First-principles data

DFT (PBE) gives ScAg2 in I4/mmm a D(E) averaged from about 0.2 eV below to about 0.2 eV above E_F of 0.416 states/eV per atom, a mean carrier speed at the Fermi energy of 5.059 10⁵ m/s, an isotropically averaged Drude plasma energy of 4.287 eV, an unscreened plasma energy in the basal plane of 4.357 eV, an ω_p ∥ c of 4.145 eV and a ⟨ρλ⟩ (orientational average) of 16.26 10⁻¹⁶ Ω m².
DFT (PBE) gives RbWO3 in Pm-3m (remark: doubtful) a D(E) averaged from about 0.2 eV below to about 0.2 eV above E_F of 0.208 states/eV per atom.
DFT-LDA gives TiVW in Imma (in the unit cell of ZrVW) a D(E) averaged from about 0.2 eV below to about 0.2 eV above E_F of 1.417 states/eV per atom.
optB88-vdW gives TaNb2Si6 in C222 a D(E) averaged from about 0.2 eV below to about 0.2 eV above E_F of 0.379 states/eV per atom.
PW91 gives a sheet of TaWS2Se2 a D(E) averaged from about 0.2 eV below to about 0.2 eV above E_F of 0.475 states/eV per atom.
DFT (PBEsol) gives ordered NbW0.75Mo0.25 in Pm ((001) plane strained biaxially by -1.5%) a D(E) averaged from about 0.2 eV below to about 0.2 eV above E_F of 0.603 states/eV per atom.
r2SCAN+rVV10 gives PbMgS2 in P-6m2 a D(E) averaged from about 0.2 eV below to about 0.2 eV above E_F of 0.147 states/eV per atom.
WC gives IrPt3 in P4/mmm (+3.6% shear strain between [100] and [001]) a D(E) averaged from about 0.2 eV below to about 0.2 eV above E_F of 1.612 states/eV per atom, an E_strain of 7.114 meV/atom and a shearing stress (τ) of 4.236 GPa.
DFT (PBE) gives ordered In0.2Al0.8 in I4/mmm a D(E) averaged from about 0.2 eV below to about 0.2 eV above E_F of 0.432 states/eV per atom.
SCAN predicts that Pd2Ge in P63/mmc (under 15 GPa pressure) has a D(E) averaged from about 0.2 eV below to about 0.2 eV above E_F of 0.415 states/eV per atom.
DFT (PBEsol) predicts that TaNbCN in P3m1 ([1-100] axis strained uniaxially by +1%) has a D(E) averaged from about 0.2 eV below to about 0.2 eV above E_F of 0.509 states/eV per atom and a mean carrier speed at the Fermi energy of 3.725 10⁵ m/s.
SCAN predicts that B2 AuMg has a D(E) averaged from about 0.2 eV below to about 0.2 eV above E_F of 0.261 states/eV per atom and a mean carrier speed at the Fermi energy of 14.23 10⁵ m/s.
DFT (PBE) predicts that ordered Ta0.4Nb0.6C in Immm has a D(E) averaged from about 0.2 eV below to about 0.2 eV above E_F of 0.344 states/eV per atom.
RPBE predicts that ordered NiSe0.5S0.5 in P-6m2 (remark: doubtful: the average over energy may be far from the value at the Fermi level itself, and can even change the other way) has a D(E) averaged from about 0.2 eV below to about 0.2 eV above E_F of 0.697 states/eV per atom.
DFT (PBEsol) gives ordered In0.5Ga0.5P0.5Sb0.5 in P3m1 a D(E) averaged from about 0.2 eV below to about 0.2 eV above E_F of 0.164 states/eV per atom and a mean carrier speed at the Fermi energy of 3.382 10⁵ m/s.
DFT-LDA gives CoAgAl2 in P4mm a D(E) averaged from about 0.2 eV below to about 0.2 eV above E_F of 0.557 states/eV per atom, a mean carrier speed at the Fermi energy of 3.748 10⁵ m/s, a spin polarisation in the vicinity of the Fermi level of -22.18 % and a maximum local spin moment of 0.592 Bohr magnetons.
DFT (PBE) predicts that SiGa in F-43m has a D(E) averaged from about 0.2 eV below to about 0.2 eV above E_F of 0.564 states/eV per atom and a mean carrier speed at the Fermi energy of 7.822 10⁵ m/s.
DFT (PBE) gives HfTiC in R3m (+1% biaxial strain in the (0001) plane, other dimensions held) a D(E) averaged from about 0.2 eV below to about 0.2 eV above E_F of 0.625 states/eV per atom, a mean carrier speed at the Fermi energy of 3.129 10⁵ m/s, an E_strain of 3.353 meV/atom and an average of the two in-plane principal stresses (tension taken as positive) of 3.636 GPa.
LDA+U predicts that LiErTa in P63/mmc has a D(E) averaged from about 0.2 eV below to about 0.2 eV above E_F of 2.885 states/eV per atom, a spin polarisation in the vicinity of the Fermi level of -63.23 % and a maximum local spin moment of 2.575 Bohr magnetons.
WC predicts that Ga2NP in P3m1 (+2.4% uniaxial strain along [0001]) has a D(E) averaged from about 0.2 eV below to about 0.2 eV above E_F of 0.095 states/eV per atom.
vdW-DF-cx gives GeSiCSn in R3m a D(E) averaged from about 0.2 eV below to about 0.2 eV above E_F of 0.360 states/eV per atom and a mean carrier speed at the Fermi energy of 8.322 10⁵ m/s.
DFT-LDA gives ZrSnSe4 in P2/m (in the unit cell of ZrSnS4) a D(E) averaged from about 0.2 eV below to about 0.2 eV above E_F of 0.244 states/eV per atom.
r2SCAN meta-GGA gives a 2D sheet of NbSnSe4 a D(E) averaged from about 0.2 eV below to about 0.2 eV above E_F of 0.409 states/eV per atom.
DFT (PBE) gives MnFe3Pd2Ni2 in P4mm a D(E) averaged from about 0.2 eV below to about 0.2 eV above E_F of 0.780 states/eV per atom, a spin polarisation in the vicinity of the Fermi level of -59.00 % and a maximum local spin moment of 3.540 Bohr magnetons.
PBE+D3(BJ) gives GeSSe in P3m1 a D(E) averaged from about 0.2 eV below to about 0.2 eV above E_F of 0.209 states/eV per atom, a shear modulus (VRH average) of 20.33 GPa, an E_Hill of 51.91 GPa, a C11 of 120.5 GPa, a C12 of 54.28 GPa and a C13 of 13.23 GPa.
DFT (PBE) predicts that a 2D sheet of AsNbTe4 has a D(E) averaged from about 0.2 eV below to about 0.2 eV above E_F of 0.456 states/eV per atom.
r2SCAN meta-GGA predicts that Sc2B2SbP3 in Fmm2 (on the lattice of Al2B2SbP3) has a D(E) averaged from about 0.2 eV below to about 0.2 eV above E_F of 0.246 states/eV per atom.
DFT-LDA predicts that MoVS4 in P-6m2 has a D(E) averaged from about 0.2 eV below to about 0.2 eV above E_F of 0.514 states/eV per atom and a maximum local spin moment of 0.000 Bohr magnetons.
r2SCAN meta-GGA gives Sn3Zn3As4 in P-42m (under 2 GPa pressure) (remark: doubtful) a D(E) averaged from about 0.2 eV below to about 0.2 eV above E_F of 0.233 states/eV per atom.
WC gives TiCu in P-6m2 ((0001) plane strained biaxially by -1.6%) a D(E) averaged from about 0.2 eV below to about 0.2 eV above E_F of 0.985 states/eV per atom and a mean carrier speed at the Fermi energy of 3.142 10⁵ m/s.
DFT (PBEsol) gives Fe2PtNi in Pmmm (ε_biax = +1.6% in the (010) plane, all other strains zero) a D(E) averaged from about 0.2 eV below to about 0.2 eV above E_F of 0.661 states/eV per atom, a mean carrier speed at the Fermi energy of 3.898 10⁵ m/s, a spin polarisation in the vicinity of the Fermi level of -49.16 %, a maximum local spin moment of 2.738 Bohr magnetons and an average of the two in-plane principal stresses (tension taken as positive) of 7.165 GPa.
r2SCAN+D3(BJ)-ATM predicts that Ti in Im-3m has a D(E) averaged from about 0.2 eV below to about 0.2 eV above E_F of 2.168 states/eV per atom and a mean carrier speed at the Fermi energy of 3.081 10⁵ m/s.